Simulation summary

trigonal Bi5SbSe6 [P3m1, trigonal], substitutional Pb on the Bi site (site 3 of 5), 1 in 15 by PBE+D3(BJ) → calculated energy separation between the highest filled and lowest empty states 0.000 eV
SnGe3 [P63mc], neutral Ge-on-Sn antisite, 32-atom cell by PBEsol → calculated energy separation between the highest filled and lowest empty states 0.000 eV
Pb3GeTeSe3 [Cm], Cl substituting for Se (6-fold site), 16.7% Cl by r2SCAN+rVV10+SOC → calculated energy separation between the highest filled and lowest empty states 0.000 eV
monoclinic InGa2As3 [Cm, monoclinic], neutral As monovacancy (next to 3 Ga and 1 In), 30-atom cell by LDA → calculated energy separation between the highest filled and lowest empty states 0.000 eV
tetragonal MgZnGe2Sb4 [I-4, tetragonal], neutral Ge monovacancy (site 2 of 2), 32-atom cell by PBEsol → calculated energy separation between the highest filled and lowest empty states 0.000 eV
hexagonal GaBNP [P-6m2, hexagonal] by LDA → calculated energy separation between the highest filled and lowest empty states 0.170 eV
vacancy-ordered double perovskite Cs2PtBr6, substitutional vanadium on the Pt site, 1 in 4 by HSE06 → calculated energy separation between the highest filled and lowest empty states 1.748 eV, cell spin magnetic moment 1 Bohr magnetons, largest local spin magnetic moment μ_spin 1.102 Bohr magnetons
tetragonal SnSe [I4/mmm, tetragonal], under +0.75% of biaxial strain in the (001) plane by MS2 → calculated energy separation between the highest filled and lowest empty states 0.029 eV
tetragonal In2GaAs3 [I-4m2, tetragonal], substitutional Se on the As site (next to 2 Ga and 2 In), 1 in 15 by PBE → calculated energy separation between the highest filled and lowest empty states 0.000 eV
trigonal ordered Mg0.5Zn0.5O [P3m1, trigonal], substitutional N on the O site (site 4 of 6), 16.7% N by LDA → calculated energy separation between the highest filled and lowest empty states 0.000 eV
monoclinic In4AsSb2P [Pm, monoclinic], neutral In monovacancy (next to 1 P and 3 Sb), 32-atom cell by PBE → calculated energy separation between the highest filled and lowest empty states 0.000 eV
Cs2PdBr4 [P4/mmm], Te substituting for Br, 1 in 16 by HSE06@PBE → calculated energy separation between the highest filled and lowest empty states 1.270 eV, cell spin magnetic moment 1 Bohr magnetons, largest local spin magnetic moment μ_spin 0.340 Bohr magnetons
In2Al2Se3Te3, neutral Te on the In site (5-fold site) in a sheet, 20-atom cell by PBEsol → calculated energy separation between the highest filled and lowest empty states 0.000 eV
orthorhombic MnCoF4 [Cmm2, orthorhombic], neutral Mn on the Co site, 24-atom cell by PBE+U → calculated energy separation between the highest filled and lowest empty states 3.251 eV
triclinic In6P3As2Sb [P1, triclinic], neutral In self-interstitial, 24-atom cell by PBEsol → calculated energy separation between the highest filled and lowest empty states 0.000 eV
Sc5AlN6 [P2/m] by PBE → calculated energy separation between the highest filled and lowest empty states 0.175 eV
graphite (C) [P63/mmc], neutral C interstitial, 36-atom cell by HSE06 → calculated energy separation between the highest filled and lowest empty states 0.093 eV, cell spin magnetic moment 1.999 Bohr magnetons, largest local spin magnetic moment μ_spin 0.218 Bohr magnetons
Mn2CoAl [F-43m], neutral Al-on-Co antisite, 32-atom cell by PBEsol (remark: doubtful: the moment doesn't fit the electron count, so bands are partly filled on this k-mesh) → calculated energy separation between the highest filled and lowest empty states 0.000 eV
orthorhombic ordered Hf0.25Zr0.75O2 [Pmm2, orthorhombic], substitutional vanadium on the Zr site (site 2 of 2), 1 in 6 by PBE0 → calculated energy separation between the highest filled and lowest empty states 3.639 eV, cell spin magnetic moment 1 Bohr magnetons, largest local spin magnetic moment μ_spin 0.770 Bohr magnetons
2H-MoS2 [P63/mmc], As substituting for S, 25% As by PBE+D3(BJ) → calculated energy separation between the highest filled and lowest empty states 0.000 eV
rhombohedral In2GaAlSb4 [R3m, rhombohedral], neutral In on the Sb site (next to 1 Ga and 3 In), 32-atom cell by LDA → calculated energy separation between the highest filled and lowest empty states 0.000 eV
rhombohedral LiH [R-3m, rhombohedral], substitutional Mn on the Li site, under -2.4% of biaxial strain in the (111) plane, 1 in 16 by PBE0 → calculated energy separation between the highest filled and lowest empty states 2.901 eV
Ti4Pt4Ge3Si [Amm2], neutral Ge vacancy (site 2 of 2), 24-atom cell by PBE → calculated energy separation between the highest filled and lowest empty states 0.000 eV
trigonal ordered In0.25Ga0.75Te [P3m1, trigonal], substitutional Bi on the Te site (site 2 of 4), 1 in 16 by PBE+D3(BJ) → calculated energy separation between the highest filled and lowest empty states 0.000 eV